crystal & theory & remark & nearest H neighbor distance at the minimum-energy binding site [angstrom] & height above the topmost atom of the clean surface at the most stable adsorption site [angstrom] & adatom local spin magnetic moment, magnitude, by Hirshfeld analysis at the energetically most favourable site [μ_B] \\
\hline
isolated niobium adatom on Ru(0001) at full hydrogen coverage of the fcc hollows & r2SCAN+rVV10 & the adatom is metastable, as it's lower once it enters or rearranges the surface & 2.00 & 0.84 & 0.00 \\